First-principles data

Crystal  System  Functional  Remark  Result
bare Ge(100), with buckled dimers (p(2×2))  surface Ge atom (bonded to 3 Ge, and to N of the adsorbate; 0.5 Å below the adsorbate-free surface's top heavy atom; one of 2 alike) beside the adsorbed product of the step Ti(NMe2)4 → Ti(NMe2)3* + NMe2*, coverage 0.78 per nm²  r2SCAN ΔSCF on r2SCAN+rVV10 geometries  its lab check passed, but had no case like this; a 3p hole stands in for the 3d one; the product may have lower forms  core-level Ge 3d5/2 binding energy (from the vacuum level of the adsorbate-free surface, calibrated to one measured line) 33.89 eV; core-level Ge 3d5/2 binding-energy shift (relative to the substrate's own line) 0.09 eV; initial-state part of the Ge 3d5/2 shift (relative to the substrate's own line) -0.05 eV; final-state (screening) part of the Ge 3d5/2 shift (relative to the substrate's own line) 0.14 eV
(100)-oriented Si0.5Ge0.5 in the 2×1 dimer reconstruction with one chemisorbed H at every dimer atom  surface Ge atom (bonded to H and 2 Ge, and to Al of the adsorbate; 0.3 Å above the adsorbate-free surface's top heavy atom) beside reacted Al(NMe2)3 (inserted into a surface Ge-Si bond), at a coverage of 0.82/nm²  HSE06 ΔSCF on r2SCAN+rVV10 geometries  its lab check passed, but had no case like this; one random arrangement of the alloy; a 3p hole stands in for the 3d one; other products may be lower  core-level Ge 3d5/2 binding energy (from the vacuum level of the adsorbate-free surface, calibrated to one measured line) 33.48 eV; core-level Ge 3d5/2 binding-energy shift (relative to the substrate's own line) -0.20 eV